DFT results

Formula & Symmetry & Case & Functional & Remark & Result \\
\hline
monoclinic Nb8MnReMo2 & C2/m & - & GGA-PBEsol & - & theoretical E_g 0.0 eV \\
trigonal NbWSi2C4 & P3m1 & nitrogen dopant on a carbon site (N_C) (next to 1 Si and 3 W), 1-in-16 replacement & optB88-vdW & - & electronic density of states near the Fermi level (within about 0.4 eV) 0.353 states/eV per atom \\
orthorhombic BaUO4 & Pbcm & lead dopant on a barium site (Pb_Ba), 1-in-4 replacement & GGA-PBEsol & - & substitution energy E_sub 4.5 eV \\
monoclinic ZrSnPtS6 & Cm & isolated sheet, 2-layer & HSE03 & - & VBM depth below vacuum 6.9 eV \\
monoclinic ordered Ge2Sb2S2.5Te2.5 & Cm & arsenic dopant on a sulfur site (As_S) (site 3 of 5), x_As = 20% & optB88-vdW & - & theoretical E_LUMO − E_HOMO 0.000 eV \\
triclinic NbS2F2 & P-1 & isolated sheet, 1-layer & r²SCAN+D3(BJ)-ATM+SOC & - & theoretical minimum direct band gap 1.958 eV \\
tetragonal TiSiC2 & P-4m2 & neutral lithium interstitial defect (Li_i), relative to the pure elements, supercell of 32 atoms & MACE-MPA-0+D3(BJ) (machine-learned potential) & - & formation energy E_f -0.9 eV \\
NiCu2Sn4 & C2/m & (001) surface, 15.4 Å film & BEEF-vdW & - & workfunction 4.3 eV \\
cubic ordered KTa0.75Nb0.25O3 & Im-3m & neutral oxygen vacancy defect (v_O) (next to 2 Ta), relative to the pure elements, supercell of 40 atoms & r²SCAN & - & formation energy E_f 6.3 eV \\
monoclinic Ag2HgSiSe2Te2 & C2 & neutral copper interstitial defect (Cu_i), relative to the pure elements, supercell of 32 atoms & vdW-DF2 & doubtful: it includes the strain energy of another functional's geometry & formation energy E_f 1.7 eV \\
vacancy-ordered double perovskite Rb2PdBr6(110) surface & - & slab thickness = 14.6 Å & GGA-PBEsol & - & CBM depth below vacuum 5.8 eV \\
CoCu7 & P21/m & (010) surface, 6.2 Å film & HSEsol & doubtful & workfunction 4.4 eV \\